unsupported (100) nanosheet comprising 6 cationic layers of orthorhombic Pca21-ZrO2, 1×2 surface supercell, polar axis c, bare, 1 Si on the Zr sublattice per 51 Å² cell, dopants in the outermost cation layer
functional: r2SCAN+rVV10
remark: not checked against measurements
mean doping-induced bond-vector change in cation layer 1 from the dopant-side face: 0.61 Å
mean doping-induced bond-vector change in cation layer 2 from the dopant-side face: 0.34 Å
mean doping-induced bond-vector change in cation layer 3 from the dopant-side face: 0.16 Å
mean doping-induced bond-vector change in cation layer 4 from the dopant-side face: 0.06 Å
mean doping-induced bond-vector change in cation layer 5 from the dopant-side face: 0.04 Å
mean doping-induced bond-vector change in cation layer 6 from the dopant-side face: 0.03 Å

free-standing (001) slab of monoclinic (P21/c) ZrO2 with 6 cation layers, 2×1, no adsorbates, 1 Mg_Zr + 1 V_O / 54 Å², dopants in the outermost cation layer
functional: r2SCAN+rVV10
remark: not checked against measurements
mean doping-induced bond-vector change in cation layer 1 from the dopant-side face: 0.49 Å
mean doping-induced bond-vector change in cation layer 2 from the dopant-side face: 0.23 Å
mean doping-induced bond-vector change in cation layer 3 from the dopant-side face: 0.06 Å
mean doping-induced bond-vector change in cation layer 4 from the dopant-side face: 0.03 Å
mean doping-induced bond-vector change in cation layer 5 from the dopant-side face: 0.01 Å
mean doping-induced bond-vector change in cation layer 6 from the dopant-side face: 0.01 Å

isolated slab with 6 metal-atom layers built from bulk antipolar Pbca Hf0.5Zr0.5O2 in the (001) orientation, indexed on a 10.0 × 5.2 × 5.1 Å cell, Hf and Zr in alternate planes, bare, 1 Sr for Hf and 1 O vacancy per 53 Å² cell, dopants in the outermost cation layer
functional: r2SCAN+rVV10
remark: not checked against measurements
mean doping-induced bond-vector change in cation layer 1 from the dopant-side face: 0.74 Å
mean doping-induced bond-vector change in cation layer 2 from the dopant-side face: 0.30 Å
mean doping-induced bond-vector change in cation layer 3 from the dopant-side face: 0.08 Å
mean doping-induced bond-vector change in cation layer 4 from the dopant-side face: 0.04 Å
mean doping-induced bond-vector change in cation layer 5 from the dopant-side face: 0.02 Å
mean doping-induced bond-vector change in cation layer 6 from the dopant-side face: 0.02 Å

free-standing (111) slab of monoclinic (P21/c) Hf0.5Zr0.5O2 with 6 cation layers, alternating Hf and Zr layers, bare, 2 Y and 1 V_O per 49 Å² cell with Y substituted for Hf, dopants in the outermost cation layer
functional: r2SCAN+rVV10
remark: not checked against measurements
mean doping-induced bond-vector change in cation layer 1 from the dopant-side face: 0.41 Å
mean doping-induced bond-vector change in cation layer 2 from the dopant-side face: 0.18 Å
mean doping-induced bond-vector change in cation layer 3 from the dopant-side face: 0.04 Å
mean doping-induced bond-vector change in cation layer 4 from the dopant-side face: 0.01 Å
mean doping-induced bond-vector change in cation layer 5 from the dopant-side face: 0.00 Å
mean doping-induced bond-vector change in cation layer 6 from the dopant-side face: 0.00 Å

a free-standing (110) film of 6 cation layers cut from rutile (P42/mnm) TiO2, 2×1 cell, bare, doped with 1 Zr for Ti per 38 Å² cell, dopants in the outermost cation layer
functional: r2SCAN+rVV10
remark: not checked against measurements
mean doping-induced bond-vector change in cation layer 1 from the dopant-side face: 0.08 Å
mean doping-induced bond-vector change in cation layer 2 from the dopant-side face: 0.02 Å
mean doping-induced bond-vector change in cation layer 3 from the dopant-side face: 0.00 Å
mean doping-induced bond-vector change in cation layer 4 from the dopant-side face: 0.00 Å
mean doping-induced bond-vector change in cation layer 5 from the dopant-side face: 0.01 Å
mean doping-induced bond-vector change in cation layer 6 from the dopant-side face: 0.01 Å

a free-standing (-111) film of 6 cation layers cut from monoclinic (P21/c) Hf0.5Zr0.5O2, Hf and Zr in alternate planes, bare, doped with 1 Zn for Hf and 1 O vacancy per 44 Å² cell, dopants in the outermost cation layer
functional: r2SCAN+rVV10
remark: not checked against measurements
mean doping-induced bond-vector change in cation layer 1 from the dopant-side face: 0.49 Å
mean doping-induced bond-vector change in cation layer 2 from the dopant-side face: 0.10 Å
mean doping-induced bond-vector change in cation layer 3 from the dopant-side face: 0.04 Å
mean doping-induced bond-vector change in cation layer 4 from the dopant-side face: 0.02 Å
mean doping-induced bond-vector change in cation layer 5 from the dopant-side face: 0.01 Å
mean doping-induced bond-vector change in cation layer 6 from the dopant-side face: 0.01 Å

vacuum-separated ZrO2 (101) slab containing 6 cation planes and constructed from the tetragonal structure (space group P42/nmc), indexed on a 3.6 × 3.6 × 5.2 Å cell, with 2 H2O taken up on each face, doped with 1 Al for Zr and 1 interstitial H per 45 Å² cell, dopants in the outermost cation layer
functional: r2SCAN+rVV10
remark: not checked against measurements
mean doping-induced bond-vector change in cation layer 1 from the dopant-side face: 0.43 Å
mean doping-induced bond-vector change in cation layer 2 from the dopant-side face: 0.09 Å
mean doping-induced bond-vector change in cation layer 3 from the dopant-side face: 0.02 Å
mean doping-induced bond-vector change in cation layer 4 from the dopant-side face: 0.01 Å
mean doping-induced bond-vector change in cation layer 5 from the dopant-side face: 0.01 Å
mean doping-induced bond-vector change in cation layer 6 from the dopant-side face: 0.01 Å

a free-standing (-111) film of 6 cation layers cut from monoclinic (P21/c) ZrO2, bare, doped with 2 Sm for Zr and 1 O vacancy per 44 Å² cell, dopants in the second cation layer
functional: r2SCAN+rVV10
remark: not checked against measurements; includes a move of the O vacancy to the surface
mean doping-induced bond-vector change in cation layer 1 from the dopant-side face: 0.80 Å
mean doping-induced bond-vector change in cation layer 2 from the dopant-side face: 0.54 Å
mean doping-induced bond-vector change in cation layer 3 from the dopant-side face: 0.24 Å
mean doping-induced bond-vector change in cation layer 4 from the dopant-side face: 0.12 Å
mean doping-induced bond-vector change in cation layer 5 from the dopant-side face: 0.07 Å
mean doping-induced bond-vector change in cation layer 6 from the dopant-side face: 0.06 Å

a free-standing (-111) film of 6 cation layers cut from monoclinic (P21/c) Hf0.5Zr0.5O2, Hf and Zr in alternate planes, with 2 H2O taken up on each face, doped with 2 La for Hf and 1 O vacancy per 44 Å² cell, dopants in the second cation layer at the face with the higher vacuum level before doping
functional: r2SCAN+rVV10
remark: not checked against measurements; sensitive to the arrangement of H
average bond-vector distortion on doping, cation layer 1 counted from the higher-vacuum-level face of the undoped film: 0.52 Å
average bond-vector distortion on doping, cation layer 2 counted from the higher-vacuum-level face of the undoped film: 0.55 Å
average bond-vector distortion on doping, cation layer 3 counted from the higher-vacuum-level face of the undoped film: 0.17 Å
average bond-vector distortion on doping, cation layer 4 counted from the higher-vacuum-level face of the undoped film: 0.08 Å
average bond-vector distortion on doping, cation layer 5 counted from the higher-vacuum-level face of the undoped film: 0.04 Å
average bond-vector distortion on doping, cation layer 6 counted from the higher-vacuum-level face of the undoped film: 0.03 Å

vacuum-separated HfO2 (101) slab containing 6 cation planes and constructed from the tetragonal structure (space group P42/nmc), indexed using lattice constants 3.6 × 3.6 × 5.2 Å, uncoated, 1 V_O and 2 Hf-site In per lateral cell of 45 Å², dopants confined to the second cation plane from the top
functional: r2SCAN+rVV10
remark: not checked against measurements; the doped film is only metastable
mean doping-induced bond-vector change in cation layer 1 from the dopant-side face: 0.51 Å
mean doping-induced bond-vector change in cation layer 2 from the dopant-side face: 0.31 Å
mean doping-induced bond-vector change in cation layer 3 from the dopant-side face: 0.11 Å
mean doping-induced bond-vector change in cation layer 4 from the dopant-side face: 0.03 Å
mean doping-induced bond-vector change in cation layer 5 from the dopant-side face: 0.01 Å
mean doping-induced bond-vector change in cation layer 6 from the dopant-side face: 0.02 Å

a free-standing (001) film of 6 cation layers cut from polar orthorhombic (Pca21) HfO2, polar axis c, 1×2 cell, with 2 × (OH⁻ added on the positive face and H⁺ added on the negative face), doped with 1 Al for Hf and 1 F for O per 52 Å² cell, dopants in the outermost cation layer at the polarization's negative face
functional: r2SCAN+rVV10
remark: not checked against measurements
mean change on doping in the bond vectors of cation layer 1, counted from the polarization's positive face: 0.00 Å
mean change on doping in the bond vectors of cation layer 2, counted from the polarization's positive face: 0.01 Å
mean change on doping in the bond vectors of cation layer 3, counted from the polarization's positive face: 0.02 Å
mean change on doping in the bond vectors of cation layer 4, counted from the polarization's positive face: 0.05 Å
mean change on doping in the bond vectors of cation layer 5, counted from the polarization's positive face: 0.17 Å
mean change on doping in the bond vectors of cation layer 6, counted from the polarization's positive face: 0.36 Å

unsupported (111) nanosheet comprising 6 cationic layers of orthorhombic Pca21-HfO2, polar axis [001], (1×2) surface cell of 90 Å² with 2 × (OH⁻ adsorbed on the P+ surface, H⁺ on the P− surface) and 2 La_Hf + 1 V_O, dopants at the slab center
functional: r2SCAN+rVV10
remark: not checked against measurements
mean change on doping in the bond vectors of cation layer 1, counted from the polarization's positive face: 0.21 Å
mean change on doping in the bond vectors of cation layer 2, counted from the polarization's positive face: 0.32 Å
mean change on doping in the bond vectors of cation layer 3, counted from the polarization's positive face: 0.34 Å
mean change on doping in the bond vectors of cation layer 4, counted from the polarization's positive face: 0.08 Å
mean change on doping in the bond vectors of cation layer 5, counted from the polarization's positive face: 0.02 Å
mean change on doping in the bond vectors of cation layer 6, counted from the polarization's positive face: 0.01 Å